reaction Ir(EtCp)(chd)* → Ir(cyclo[C(CH2CH2)CHCHCHCH])(chd)* + H* on Ir(100), chd: 1,3-cyclohexadiene by RPBE//rev-vdW-DF2 (remark: an adsorbed state has a lower form, perhaps behind a barrier) → energy barrier for the surface reaction from the adsorbed initial state 1.13 eV